Simulation summary

When Al2O3 (α, R-3c) is measured, the band gap is 8.8 eV (300 K).
Task: estimate the DFT-PBE result for rhombohedral Al2O3 (alumina) in R3m.
Answer: computed Eg^dir 4.007 eV